Calculated properties

compound, system, functional, remark, "E_FS − E(site⁰) − E(H2S, gas) [eV]"
oxygen vacancy (V_O) close to the interface between amorphous SiO2 and amorphous InGaZnO4 (model 2), "5.4 Å into the amorphous SiO2 from interface 1, total charge 0, reaction: Si-Si + H2S → Si-SH + H-Si", r²SCAN, one path at one site in one model; an end point may not be fully relaxed; not checked against measurements, 0.49